DFT results

orthorhombic NaCe(CO$_3$)$_2$ (space group #26); r2SCAN+U; average volume of sodium atoms by Bader partitioning: 8.0 Å³; average volume of cerium atoms by Bader partitioning: 17.0 Å³; average volume of carbon atoms by Bader partitioning: 3.3 Å³; average volume of oxygen atoms by Bader partitioning: 14.3 Å³
monoclinic Y$_2$RhSn (space group #11); r2SCAN; average volume of yttrium atoms by Bader partitioning: 17.2 Å³; average volume of rhodium atoms by Bader partitioning: 29.9 Å³; average volume of tin atoms by Bader partitioning: 35.4 Å³
tetragonal Li$_7$AsN$_4$ (space group #137); r2SCAN; average volume of lithium atoms by Bader partitioning: 3.0 Å³; average volume of arsenic atoms by Bader partitioning: 9.8 Å³; average volume of nitrogen atoms by Bader partitioning: 19.4 Å³
TiW2 (space group I4/mmm); r2SCAN; average volume of titanium atoms by Bader partitioning: 10.0 Å³; average volume of tungsten atoms by Bader partitioning: 18.9 Å³
trigonal Mg$_2$Pd$_3$Al (space group #164); r2SCAN; average volume of magnesium atoms by Bader partitioning: 5.3 Å³; average volume of palladium atoms by Bader partitioning: 23.9 Å³; average volume of aluminum atoms by Bader partitioning: 8.4 Å³
monoclinic Y$_5$Ta$_2$O$_{12}$ (space group #12); r2SCAN; average volume of yttrium atoms by Bader partitioning: 12.6 Å³; average volume of tantalum atoms by Bader partitioning: 9.4 Å³; average volume of oxygen atoms by Bader partitioning: 14.4 Å³
orthorhombic Lu$_2$Te$_3$ (space group #70); r2SCAN+rVV10; average volume of lutetium atoms by Bader partitioning: 15.6 Å³; average volume of tellurium atoms by Bader partitioning: 43.7 Å³
orthorhombic MgPd$_4$Pt (space group #65); r2SCAN; average volume of magnesium atoms by Bader partitioning: 5.1 Å³; average volume of palladium atoms by Bader partitioning: 16.3 Å³; average volume of platinum atoms by Bader partitioning: 20.2 Å³